{"compound": "sodium peroxide", "space_group": "No. 12", "method": "r²SCAN", "ρ [g cm⁻³]": 2.40, "energy above the lowest-energy combination of other phases [meV/atom]": 42, "cohesion energy [eV/atom]": 3.11, "measured": "Na2O2 (hexagonal, P-62m): density = 2.6 g/cm³"}
{"compound": "AlGaIn2P4", "space_group": "No. 82", "method": "r²SCAN", "ρ [g cm⁻³]": 4.09, "energy above the lowest-energy combination of other phases [meV/atom]": 7, "cohesion energy [eV/atom]": 3.60}
{"compound": "RbKI3", "space_group": "Cm", "method": "r2SCAN+rVV10", "ρ [g cm⁻³]": 3.59, "energy above the lowest-energy combination of other phases [meV/atom]": 98, "cohesion energy [eV/atom]": 2.51, "D(EF) [per eV per atom]": 0.09}
{"compound": "YIrTe", "space_group": "F-43m", "method": "r²SCAN", "ρ [g cm⁻³]": 9.75, "energy above the lowest-energy combination of other phases [meV/atom]": 225, "cohesion energy [eV/atom]": 5.51, "D(EF) [per eV per atom]": 0.01}
{"compound": "SnHg3F6", "space_group": "No. 148", "method": "r2SCAN+rVV10", "ρ [g cm⁻³]": 8.10, "cohesion energy [eV/atom]": 3.04}
{"compound": "PbMg3Se", "space_group": "No. 115", "method": "r2SCAN+rVV10", "ρ [g cm⁻³]": 4.47, "energy above the lowest-energy combination of other phases [meV/atom]": 230, "cohesion energy [eV/atom]": 2.70, "D(EF) [per eV per atom]": 0.19}
{"compound": "Pb4BaSe5", "space_group": "No. 139", "method": "r2SCAN+rVV10", "ρ [g cm⁻³]": 7.40, "energy above the lowest-energy combination of other phases [meV/atom]": 23, "cohesion energy [eV/atom]": 3.79}
{"compound": "AgLi4I", "space_group": "No. 166", "method": "r2SCAN+rVV10", "ρ [g cm⁻³]": 3.55, "energy above the lowest-energy combination of other phases [meV/atom]": 72, "cohesion energy [eV/atom]": 2.29, "D(EF) [per eV per atom]": 0.27}
{"compound": "Ba2PbTiO6", "space_group": "Fm-3m", "method": "r²SCAN", "ρ [g cm⁻³]": 7.35, "energy above the lowest-energy combination of other phases [meV/atom]": 5, "cohesion energy [eV/atom]": 5.52}
{"compound": "Zn2OsC6N6", "space_group": "No. 71", "method": "r2SCAN+rVV10", "ρ [g cm⁻³]": 2.37, "energy above the lowest-energy combination of other phases [meV/atom]": 180, "cohesion energy [eV/atom]": 5.71}
{"compound": "GaCuCl4", "space_group": "No. 112", "method": "r²SCAN", "ρ [g cm⁻³]": 3.05, "energy above the lowest-energy combination of other phases [meV/atom]": -32, "cohesion energy [eV/atom]": 3.10}
{"compound": "NH3F", "space_group": "No. 166", "method": "rev-vdW-DF2", "ρ [g cm⁻³]": 1.47, "energy above the lowest-energy combination of other phases [meV/atom]": 118}
{"compound": "Be2Ni2YC", "space_group": "No. 139", "method": "r²SCAN", "ρ [g cm⁻³]": 5.36, "energy above the lowest-energy combination of other phases [meV/atom]": 220, "cohesion energy [eV/atom]": 5.01, "D(EF) [per eV per atom]": 0.32}
{"compound": "K3Pd2AuH7", "space_group": "P4/mmm", "method": "r2SCAN+rVV10", "ρ [g cm⁻³]": 5.40, "energy above the lowest-energy combination of other phases [meV/atom]": 66, "cohesion energy [eV/atom]": 2.68, "D(EF) [per eV per atom]": 0.17}
{"compound": "Ba2CaWO6", "space_group": "I4/m", "method": "r²SCAN", "ρ [g cm⁻³]": 6.66, "energy above the lowest-energy combination of other phases [meV/atom]": -69, "cohesion energy [eV/atom]": 6.19}
{"compound": "NbLiCs2O4", "space_group": "No. 36", "method": "r2SCAN+rVV10", "ρ [g cm⁻³]": 4.50, "energy above the lowest-energy combination of other phases [meV/atom]": 5, "cohesion energy [eV/atom]": 5.17}
{"compound": "Na2SiH6", "space_group": "No. 164", "method": "r²SCAN", "ρ [g cm⁻³]": 1.57, "energy above the lowest-energy combination of other phases [meV/atom]": -4, "cohesion energy [eV/atom]": 2.45}
{"compound": "Zn4N2Te", "space_group": "No. 82", "method": "r²SCAN", "ρ [g cm⁻³]": 4.85, "energy above the lowest-energy combination of other phases [meV/atom]": 59, "cohesion energy [eV/atom]": 2.66}
{"compound": "ScMo2GaB4", "space_group": "Pmmm", "method": "r²SCAN", "ρ [g cm⁻³]": 6.90, "cohesion energy [eV/atom]": 5.88, "D(EF) [per eV per atom]": 0.496}
{"compound": "CrVSi4", "space_group": "No. 123", "method": "r²SCAN", "ρ [g cm⁻³]": 4.94, "cohesion energy [eV/atom]": 4.80, "D(EF) [per eV per atom]": 0.319}
{"compound": "Rh5NiVHf", "space_group": "No. 123", "method": "GGA-PBEsol", "ρ [g cm⁻³]": 12.25, "D(EF) [per eV per atom]": 0.66}
{"compound": "Ca2Tl", "space_group": "P63/mmc", "method": "r²SCAN", "ρ [g cm⁻³]": 5.00, "energy above the lowest-energy combination of other phases [meV/atom]": 39, "cohesion energy [eV/atom]": 2.49, "D(EF) [per eV per atom]": 1.16}
{"compound": "Na2CaOsH6", "space_group": "R-3", "method": "r²SCAN", "ρ [g cm⁻³]": 4.33, "energy above the lowest-energy combination of other phases [meV/atom]": 128, "cohesion energy [eV/atom]": 3.01}
{"compound": "KCO2(NO3)", "space_group": "P1", "method": "r²SCAN", "ρ [g cm⁻³]": 1.88, "cohesion energy [eV/atom]": 4.58}
{"compound": "NaTaSi2O7·3H2O", "space_group": "No. 1", "method": "r²SCAN", "ρ [g cm⁻³]": 3.65, "energy above the lowest-energy combination of other phases [meV/atom]": 41, "cohesion energy [eV/atom]": 5.11}
{"compound": "ZnHg2I2Br4", "space_group": "No. 21", "method": "r2SCAN+rVV10", "ρ [g cm⁻³]": 5.57, "energy above the lowest-energy combination of other phases [meV/atom]": 23, "cohesion energy [eV/atom]": 1.94}
{"compound": "WB2O6", "space_group": "No. 15", "method": "r²SCAN", "ρ [g cm⁻³]": 4.50, "energy above the lowest-energy combination of other phases [meV/atom]": 41, "cohesion energy [eV/atom]": 6.55}
{"compound": "CuBaSb", "space_group": "No. 194", "method": "r2SCAN+rVV10", "ρ [g cm⁻³]": 6.22, "energy above the lowest-energy combination of other phases [meV/atom]": -22, "cohesion energy [eV/atom]": 3.89, "D(EF) [per eV per atom]": 0.06}
{"compound": "SrBeBiH", "space_group": "P3m1", "method": "r2SCAN+rVV10", "ρ [g cm⁻³]": 6.39, "energy above the lowest-energy combination of other phases [meV/atom]": -14, "cohesion energy [eV/atom]": 3.29}
{"compound": "Rb2PtH3At3", "space_group": "P31m", "method": "r2SCAN+rVV10", "ρ [g cm⁻³]": 5.96, "energy above the lowest-energy combination of other phases [meV/atom]": 35}
{"compound": "zinc-blende palladium hydride", "method": "r²SCAN", "ρ [g cm⁻³]": 9.53, "energy above the lowest-energy combination of other phases [meV/atom]": -39, "D(EF) [per eV per atom]": 0.22}
{"compound": "Ga3Ni3Ge4", "space_group": "No. 229", "method": "r²SCAN", "ρ [g cm⁻³]": 7.55, "energy above the lowest-energy combination of other phases [meV/atom]": 132, "cohesion energy [eV/atom]": 3.93, "D(EF) [per eV per atom]": 0.29}